Calculations on the gas-phase protonolysis TS for SiHCl$_3$ + PH$_3$ → PH$_2$SiHCl$_2$ + HCl (via the spin-singlet route) with ωB97X-D3(BJ) yield an imaginary-mode wavenumber (magnitude) of 970 1/cm, a Cl···P separation in the additional bonding contact between the reactants of 2.85 Å, a Mayer bond order of the extra chlorine–phosphorus bond connecting the two reactant fragments of 0.21 and a total Hirshfeld charge of the reactant 1 fragment of -0.32 e.
Calculations on the ligand transfer F* + AlCl(CH3)2 → CH3* + AlFCl(CH3), which hands CH3 to a top Hf atom (originally bonded to 5 F and 3 O) on fluorinated ($\bar{1}$11) facet of m-HfO$_2$ carrying 18.3 F per square nanometre (1.31 nm² surface cell) with HSE06-D3(BJ)//r²SCAN+rVV10 (remark: r2SCAN+rVV10 missed its lab check on barriers; a higher saddle may lie on the way; a more strongly bound state lies off this path; other bonds change too; the barrier may be largely the molecule's release from another site; the starting site has a lower form; the surface is metastable, as it has a lower form) yield a maximum energy climb along the path through desorption, from any state to a later one of 1.89 eV.
With HSE06 on r²SCAN geometries, we obtain for an O atom (bonded to 2 Ga and 1 Zn; to 2 Ga and 2 Zn without the defect; 1.90 Å from the defect) at an O vacancy holding two H (charge +2; as one H on metal and a hydroxyl; the missing O was bonded to 1 In, 1 Ga and 1 Zn; nearest metals Ga at 2.1 Å, Zn at 2.2 Å, In at 2.7 Å, Ga at 2.8 Å and Zn at 3.1 Å) in amorphous In-Ga-Zn-O (In:Ga:Zn = 1:4:1) (remark: such values missed their lab check; a learned potential made the glass) a ¹⁷O quadrupolar coupling constant C_Q of 4.71 MHz.
With r²SCAN+rVV10, we obtain for a substrate-free ZrO$_2$ film 6 cation layers thick, cut parallel to the ($\bar{1}$11) plane of the monoclinic P21/c crystal (with 2 H2O taken up on each face, doped with 1 La for Zr and 1 interstitial H per 44 Å² cell, dopants in the outermost cation layer) (remark: not checked against measurements; sensitive to the arrangement of H) a doping-induced change in the vacuum level difference (dopant-side surface minus opposite surface) of -0.68 eV.
Calculations on a single Co adatom at a square-microfacet (A-type) step on the Pd(111) surface with transition-state theory on RPBE with PBEsol's prefactor (remark: the same calculation in r2SCAN+rVV10 missed its lab check on barriers; the adatom is metastable, as it's lower once it enters or rearranges the surface; the slab's magnetism may be an artefact; the prefactor is assumed, and may be tenfold off; only a scale, as the barrier is under 3 kT) yield a frequency per pathway of exchange descent at the step edge at 250 °C of 2.8e+11 s⁻¹ and a frequency per pathway of exchange descent at the step edge at 400 °C of 4.7e+11 s⁻¹.
Calculations on dicobalt hexacarbonyl tert-butylacetylene adsorbed on hydroxylated rutile SnO2(110), with 4.7 terminal OH and 4.7 bridging OH per nm² (intact molecule, surface coverage 0.78 nm^-2) with r²SCAN+rVV10 yield a minimum H-bond length, surface O-H···O (H···acceptor distance) of 2.28 Å.
Calculations on a short-circuited CoSi$_2$(001)/Hf$_{0.5}$Zr$_{0.5}$O$_2$(001)/CoSi$_2$(001) capacitor with a ferroelectric Pca2_1 film and Si-terminated electrodes (8 cation planes thick, ordered alloy, fluorite-type CoSi2 strained to fit the film, abrupt single-domain model, polarization counted from cubic fluorite, with 1/2 O added and 1/2 H added for each outermost cation at its top interface, polarized away from the top interface) with HSE06 band edges on the r²SCAN+rVV10 line-up (remark: this method missed its lab check; the electrode is strained by up to 5.1%; an electrode reconstructed) yield an electron SBH at the interface on the tail side of the polarization vector of 2.86 eV, a Schottky barrier for electrons Φ$_{Bn}$ (P toward the contact) of 2.02 eV, a depth of the valence-band maximum below the electrode Fermi level (P away from the interface) of 2.89 eV and a φ$_{Bp}$ at the interface where P points from the film into the electrode of 3.73 eV.
With rev-vdW-DF2//r²SCAN+rVV10, we obtain for the reaction In* + 3 F* + NMe3(g) → In vacancy + InF3(NMe3)(g) at a top In atom (originally bonded to 3 O and 3 F) on fluorinated bixbyite In$_2$O$_3$(111) with 3.4 F/nm² (1.78 nm² surface cell) (remark: not checked against measurements) an overall energy of reaction per atom etched of 3.93 eV.